First-principles data

non-crystalline SiO₂ with 4.1 surface OH groups per square nanometer, reaction C3H9Si* + H2 → C3H10Si + H* at a full inhibitor layer of (diethylamino)trimethylsilane (bound by SiMe3(NEt2) + H* → SiC3H9* + C4H11N; 2.8 per nm²), lateral cell area: 1.45 nm²
functional: r2SCAN+rVV10
remark: one patch of a glass that a learned potential made; the slab has a lower form
partial charge of the reacting O atom at the transition state from Bader analysis: -1.55 e
partial charge of the reacting Si atom at the transition state from Bader analysis: 2.95 e